DFT results

RPBE on rescaled rev-vdW-DF2 geometries run on layer of atomic H on the W(110) surface, H coverage of 15.8 atoms/nm² (remark: the same calculation in rev-vdW-DF2 missed its lab check on pure metals) finished: mean adsorption energy per H atom (H taken from gaseous ½ H2, negative if exothermic) = -0.52 eV
r2SCAN ΔSCF on HSE06 geometries run on amorphous Al2O3 film on amorphous In3GaZn2O8, mean line of the regular In atoms inside the amorphous In3GaZn2O8 in a stack (remark: one small model of the interface) finished: In 3d binding energy measured from the amorphous In3GaZn2O8 valence-band maximum minus that of gaseous InCl3 measured from the vacuum level = -10.31 eV
transition-state theory on RPBE with r2SCAN+rVV10's prefactor run on a single Au adatom on bare NiSi(010), in the setting Pnma, whose b is the shortest axis (remark: the same calculation in r2SCAN+rVV10 missed its lab check on barriers; the thin slab distorts; the surface is metastable, as it has a lower form) finished: hopping rate per path in the second easiest direction at 25 °C = 5.2e-06 s⁻¹, hopping rate per path in the second easiest direction at 100 °C = 0.018 s⁻¹, hopping rate per path in the second easiest direction at 250 °C = 190 s⁻¹, hopping rate per path in the second easiest direction at 400 °C = 32000 s⁻¹
B2GP-PLYP-D3(BJ)//ωB97X-D3(BJ) run on process WF(g) + e⁻ → W⁺(g) + F(g) + 2e⁻ (remark: not checked against measurements; includes a large, rough spin-orbit shift) finished: minimum energy thermochemically required for the reaction at 0 K = 13.00 eV
r2SCAN+rVV10//rev-vdW-DF2 run on loss of a C atom from CH3C* to the Ru(10-11) surface, leaving CH3* + C* (remark: not checked against measurements) finished: ΔE of reaction with adsorbates at infinite separation = -0.29 eV
transition-state theory on HSE06-D3(BJ)//r2SCAN+rVV10 run on amorphous SiO2 film surface with an areal OH density of 4.1/nm², reaction O-[C5H13O2Si]* + Hf(NMe2)4 → O-Hf(NMe2)3* + [C5H13O2Si]NMe2 (Hf(NMe2)4 = tetrakis(dimethylamido)hafnium) at a full inhibitor layer of trimethoxy(propyl)silane (bound by Si(nPr)(OMe)3 + H* → SiC5H13O2* + CH4O; 2.8 per nm²), 10 Pa gas pressure, 1.45 nm² cell (remark: not checked against measurements; one patch of a glass that a learned potential made; the slab has a lower form; with estimated vibrations) finished: log10 of the rate constant from the adsorbed state in s⁻¹ at 250 °C = -19.7
LAK run on A15 V3As (No. 223), geometry optimized at the r²SCAN level finished: average Fermi velocity = 2.68 ×10⁵ m/s
r2SCAN+rVV10 run on bare TiN(100), HfCl4 adsorbed on a full inhibitor layer of trimethoxy(propyl)silane (bound by Si(nPr)(OMe)3 → SiC5H13O2* + CH3O*; 1.7 per nm²), 1.78 nm² cell (remark: not checked against measurements; its electronic state is in doubt) finished: energy change on adsorption of the intact molecule (negative if bound) = -0.55 eV
PBEsol on rescaled r2SCAN geometries run on TaP (No. 109), free-standing wire, 0.6 nm across and running along [100],, modeled as a periodic Ta3P3 cell of 6 atoms finished: electronic density of states at the Fermi energy, N(EF) = 0.637 states/(eV atom)
PBEsol run on polar Pca2₁ phase of Hf0.5Zr0.5O2 with 12.5 cat.% Sn, no applied stress, one quasirandom Hf14Zr14Sn4O64 supercell, single-domain homogeneous reversal by way of the T phase (P4_2/nmc) (remark: not checked against measurements; the tetragonal structure is no minimum here, so the path may pass by others) finished: switching barrier Eb = 52.1 meV per formula unit, energy difference between the reversed and initial states at fixed dopant positions = 0.5 meV per formula unit, ferroelectric polarization Ps along c, half of the total reversal 2P_s = 50.5 μC cm⁻²
HSE06 run on W_Si in free-standing monolayer WSi2N4 (remark: such values missed their lab check) finished: (0/+) thermodynamic transition level above the valence band edge = 0.41 eV, donor ionization energy (0/+) = 2.23 eV, charge-state transition energy E(+1/0) on the absolute vacuum scale = -5.07 eV, acceptor ionization energy (−/0) = 2.14 eV, (−/0) thermodynamic transition level below the conduction band edge = 0.50 eV, charge-state transition energy E(0/-1) on the absolute vacuum scale = -3.35 eV
HSE06-D3//r2SCAN+rVV10 run on EtSH adsorbed on fluorinated β-Ga2O3(010), with 2.9 terminal F and 8.7 bridging F per nm², molecular adsorption, coverage 0.73 nm⁻² (remark: not checked against measurements; the surface is metastable, as it has a lower form; a bond of the surface opens) finished: binding energy to the surface (negative if bound) = -1.69 eV
PBEsol run on vacancy-compensated Sr-doped Pca2₁ Hf0.5Zr0.5O2, Sr on 3.12% of cation sites and vacancies on 1.56% of O sites, single-domain (001) epitaxial film at 0% in-plane biaxial strain, single Zr16Hf15SrO63 SQS, 1 ∥ long axis, 3 ∥ polarization defined relative to the fluorite phase (remark: not checked against measurements) finished: second-order elastic constant C11 = 360 GPa, second-order elastic constant C22 = 364 GPa, second-order elastic constant C33 = 360 GPa, second-order elastic constant C23 = 122 GPa, second-order elastic constant C13 = 114 GPa, second-order elastic constant C12 = 143 GPa
HSE06 + Boltzmann transport with a constant mean free path run on BaHg (No. 221), geometry optimized at the r²SCAN level (remark: not checked against measurements) finished: relative resistivity change in a transverse magnetic field (orbital effect, averaged over three axes, B times mean free path of 100 T nm) = 0.39 %, relative resistivity change in a transverse magnetic field (orbital effect, averaged over three axes, B times mean free path of 1000 T nm) = 24 %, longitudinal orbital magnetoresistance Δρ/ρ at Bℓ = 100 T nm, averaged over three axes = 0.057 %, longitudinal orbital magnetoresistance Δρ/ρ at Bℓ = 1000 T nm, averaged over three axes = 2.3 %
r2SCAN+rVV10 run on isolated slab with 8 metal-atom layers built from bulk ferroelectric Pca21 ZrO2 in the (011) orientation, bulk P along [001], H2O surface density of 1 per 38 Å² on each of the two faces (remark: not checked against measurements; it may have no barrier to the lower form; only metastable) finished: average metal–oxygen bond distance for O bonded to 3 cations at the positively poled surface = 2.12 Å, average q_Bader of O bound to 3 cations (P+ face) = -1.31 e, average cation–OH bond length for 1-fold coordinated OH on the positive polar surface = 2.03 Å, Bader charge averaged over OH species bonded to 1 cation at the surface with positive bound charge = -0.68 e, d_avg(OH–cation) for 2-fold coordination at the positive polar surface = 2.20 Å, average Bader charge of OH coordinated to 2 cations on the positively polarized surface = -0.72 e
HSE06-D3(BJ)//r2SCAN+rVV10 run on Cl-covered Si(001)-2×1, reaction Ge2H6(g) + Cl* → GeH3* + GeH3Cl(g) (exchange with a surface group; the two bonds swap partners) at a surface Ge atom next to Ge, 2.36 nm² cell (remark: not checked against measurements; includes a rearrangement after desorption) finished: desorption energy E_des (gaseous product) = -0.03 eV
harmonic transition-state theory on RPBE//rev-vdW-DF2 run on CH3OH(a) → CH2OH(a) + H(a) on the (110) face of CsCl-prototype RuSi terminated by both Ru and Si finished: log10 of the forward rate constant in s⁻¹ at 200 °C = 1.5, log10 of the forward rate constant in s⁻¹ at 300 °C = 3.5, log10 of the forward rate constant in s⁻¹ at 400 °C = 4.9, log₁₀(k_−1/s⁻¹), reverse step, per site with θ = 1 for each reacting adsorbate, T = 300 °C = 9.7, reactive sticking coefficient at 300 °C (log10) = -12.9
r2SCAN run on Si_Ta substitutional defect in amorphous Ta36Si14N50, avg. over sites (remark: not checked against measurements; a learned potential made the glass; only 1 site gave a value; sites were chosen for an easy hop of the host's atom) finished: binding energy to a neighboring Ta vacancy (positive = attractive) = 0.00 eV, activation barrier for a jump into an adjacent vacant Ta site = 0.90 eV, activation energy of the vacancy hop relative to that of Ta itself (difference in barriers minus vacancy binding) = -0.10 eV
HSE06 on r2SCAN geometries run on InGaZnO4 in the R3m structure with 25% Sc occupancy of the Ga positions (dopant density 3.1×10²¹ cm⁻³), layered Ga/Zn ordering, periodically repeated neutral impurities, r2SCAN lattice of the pure host crystal, spin-orbit coupling not included (remark: not checked against measurements) finished: free carriers per dopant in the host bands = 0.00, calculated forbidden energy gap of the dopant-free host = 2.996 eV, calculated HOMO–LUMO gap of the doped supercell over the sampled k-points = 3.238 eV
ωB97M-V//ωB97X-D3(BJ) run on gaseous Zr(OMe)4, name: tetramethoxozirconium (remark: the ion is at best metastable) finished: contribution of zirconium 4d atomic orbitals to the molecular orbital holding the excess electron in the relaxed anion = 60 %, contribution of zirconium 5s atomic orbitals to the molecular orbital holding the excess electron in the relaxed anion = 31 %, contribution of oxygen 2p atomic orbitals to the molecular orbital holding the excess electron in the relaxed anion = 5 %, RMS radius of the excess-electron orbital in the relaxed anion = 2.0 Å
PBEsol run on tetragonal ZrO2 (P42/nmc) whose cation sites are 3.12% La and 3.12% Al and whose O sites are 1.56% vacant for charge compensation, fully relaxed, single Zr30LaAlO63 SQS (remark: not checked against measurements) finished: ⟨ε∞⟩ = 5.48
rev-vdW-DF2 run on pristine (100) facet of Cu, ordered monolayer of the thiol C11H24S (R-SH → RS* + ½ H2, R = undecyl), Γ = 4.51 molecules nm⁻², 2/cell (remark: this kind of calculation missed its lab check; without the metal adatoms that real thiolates bind; such tilts were far too large) finished: mean θ_tilt (tail axis to surface normal) = 36 °
harmonic transition-state theory on r2SCAN+rVV10//rev-vdW-DF2 run on reaction Ti(CH3)2Cp2* → Ti(CH3)Cp2* + CH3* on Si-terminated C54-TiSi2(111) precovered with 8.8 Si per nm², 1.82 nm² surface supercell (remark: the same calculation in rev-vdW-DF2 missed its lab check on clean surfaces' barriers; a pose with a barely broken bond is lower; an adsorbed state may be short-lived; the search may have missed a lower arrangement of the layer; may be too fast, as any rise to the separated fragments isn't counted) finished: log10 of the forward rate constant in s⁻¹ at 200 °C = 12.2, log10 of the forward rate constant in s⁻¹ at 300 °C = 12.2, log10 of the forward rate constant in s⁻¹ at 400 °C = 12.1
PBEsol run on Pca2_1 Hf0.5Zr0.5O2:(La,Ge) with 12.5% La and 6.25% Ge on the cation sublattice and 3.12% charge-compensating V_O on the O sublattice, 0 GPa, one Hf13Zr13La4Ge2O62 quasirandom supercell, spatially uniform +P to −P switching, cross-plane oxygen motion through Pbcm (remark: not checked against measurements; includes an atom's hop to another site) finished: switching barrier Eb = 180.3 meV per formula unit, energy difference between the reversed and initial states at fixed dopant positions = 28.4 meV per formula unit, ferroelectric polarization Ps along c, half of the total reversal 2P_s = 75.7 μC cm⁻²